Task: estimate the r2SCAN result for Nb3B2 (P4/mbm) (keeping the V3B2 lattice).
Answer: near-Fermi-level density of states (DOS, window half-width ≈ 0.2 eV) 0.217 states/eV per atom

Task: estimate the PBEsol result for Zn2Si (Fm-3m).
Answer: near-Fermi-level density of states (DOS, window half-width ≈ 0.2 eV) 0.215 states/eV per atom, average vF 10.13 10⁵ m/s, G_VRH 24.56 GPa, VRH Young's modulus 67.20 GPa, elastic stiffness constant C11 107.6 GPa and elastic stiffness constant C12 73.22 GPa

Q: What does r2SCAN give for CaHf2Pt3 (P4/mmm)?
A: The near-Fermi-level density of states (DOS, window half-width ≈ 0.2 eV) is 0.545 states/eV per atom, the direction-averaged ωp is 5.157 eV, the intraband plasma frequency ωp (E ∥ ab) is 5.808 eV, the c-axis Drude plasma frequency is 3.506 eV, the mean ρ0 × λ over crystal directions is 11.63 10⁻¹⁶ Ω m² and the basal-plane ρλ is 9.607 10⁻¹⁶ Ω m².

Task: estimate the HSE06 result for ZrTi3N4 (I4/mmm).
Answer: near-Fermi-level density of states (DOS, window half-width ≈ 0.2 eV) 0.335 states/eV per atom

Q: What does rVV10 give for MoV2S6 (R-3) (+1.6% uniaxial strain along [11-20])?
A: The near-Fermi-level density of states (DOS, window half-width ≈ 0.2 eV) is 0.672 states/eV per atom, the ΔE vs. the undeformed cell is 2.126 meV per atom and the σ_uniaxial (tensile > 0) is 2.248 GPa.

Task: estimate the HSE06 result for TiRuRhGe (F-43m) (keeping the MnRuRhGe lattice).
Answer: near-Fermi-level density of states (DOS, window half-width ≈ 0.2 eV) 0.907 states/eV per atom and average vF 2.262 10⁵ m/s

Q: What does optB88-vdW give for CoPt2NiSi2 (R3m) ((0001) in-plane biaxial strain of +1.5%)?
A: The near-Fermi-level density of states (DOS, window half-width ≈ 0.2 eV) is 0.369 states/eV per atom, the ΔE vs. the undeformed cell is 4.096 meV per atom and the ⟨σ∥⟩ (tension positive) is 2.935 GPa.

Q: What does optB88-vdW give for La2PtAgZn4 (Amm2)?
A: The near-Fermi-level density of states (DOS, window half-width ≈ 0.2 eV) is 0.629 states/eV per atom.

Task: estimate the r2SCAN-L result for Sc2ZrS4 (Cmmm).
Answer: near-Fermi-level density of states (DOS, window half-width ≈ 0.2 eV) 0.484 states/eV per atom

Q: What does HSE06 give for SnWS4 (Cm)?
A: The near-Fermi-level density of states (DOS, window half-width ≈ 0.2 eV) is 0.193 states/eV per atom.

Task: estimate the r2SCAN result for La2PtCu (Amm2).
Answer: near-Fermi-level density of states (DOS, window half-width ≈ 0.2 eV) 0.904 states/eV per atom and average vF 3.957 10⁵ m/s

Q: What does HISS give for CaF2-type NiSi2?
A: The near-Fermi-level density of states (DOS, window half-width ≈ 0.2 eV) is 0.217 states/eV per atom and the average vF is 7.875 10⁵ m/s.

Q: What does HSE06 give for La2PtNiN (P4/mmm)?
A: The near-Fermi-level density of states (DOS, window half-width ≈ 0.2 eV) is 0.381 states/eV per atom, the G_VRH is 41.33 GPa, the VRH Young's modulus is 110.3 GPa, the elastic stiffness constant C11 is 180.4 GPa, the elastic stiffness constant C12 is 80.75 GPa and the elastic stiffness constant C13 is 60.85 GPa.

Task: estimate the mBEEF result for Hf2Zr2Al3 (P6/mmm).
Answer: near-Fermi-level density of states (DOS, window half-width ≈ 0.2 eV) 0.471 states/eV per atom

Task: estimate the mBEEF result for NbVMo2 (Fm-3m).
Answer: near-Fermi-level density of states (DOS, window half-width ≈ 0.2 eV) 0.629 states/eV per atom and average vF 7.115 10⁵ m/s

Task: estimate the SOGGA result for NiAs-type PtSn (P63/mmc).
Answer: near-Fermi-level density of states (DOS, window half-width ≈ 0.2 eV) 0.356 states/eV per atom and average vF 9.874 10⁵ m/s

Task: estimate the TASK result for In2GaN2As (P3m1) ([1-100], [11-20] shear strain component = +1.5%).
Answer: near-Fermi-level density of states (DOS, window half-width ≈ 0.2 eV) 0.065 states/eV per atom

Q: What does r2SCAN give for WMoRu3Ag3 (Amm2) (on the lattice of WMoRu3Ir3)?
A: The near-Fermi-level density of states (DOS, window half-width ≈ 0.2 eV) is 0.606 states/eV per atom.

Q: What does LDA give for Hf3ZrCN3 (P4/mmm)?
A: The near-Fermi-level density of states (DOS, window half-width ≈ 0.2 eV) is 0.277 states/eV per atom.

Q: What does HSE06 give for CoPdAgIn (Pmmm)?
A: The near-Fermi-level density of states (DOS, window half-width ≈ 0.2 eV) is 0.298 states/eV per atom, the spin polarization near the Fermi level is -1.30 % and the maximum local spin moment is 2.049 μB.

Task: estimate the LDA result for Rh2LiSi2 (P4/mbm) (keeping the Rh2PdSi2 lattice).
Answer: near-Fermi-level density of states (DOS, window half-width ≈ 0.2 eV) 0.232 states/eV per atom

Task: estimate the HSE06 result for Ti2Pt2Pd2InAl (P-4m2).
Answer: near-Fermi-level density of states (DOS, window half-width ≈ 0.2 eV) 0.502 states/eV per atom

Q: What does PBEsol give for Lu2CuAu (Fm-3m) (keeping the Y2CuAu lattice)?
A: The near-Fermi-level density of states (DOS, window half-width ≈ 0.2 eV) is 0.533 states/eV per atom and the average vF is 5.065 10⁵ m/s.

Task: estimate the PBEsol result for Ti4VIr3 (I4/mmm).
Answer: near-Fermi-level density of states (DOS, window half-width ≈ 0.2 eV) 0.492 states/eV per atom, G_VRH 87.78 GPa, VRH Young's modulus 233.4 GPa, elastic stiffness constant C11 350.1 GPa, elastic stiffness constant C12 168.5 GPa and elastic stiffness constant C13 159.4 GPa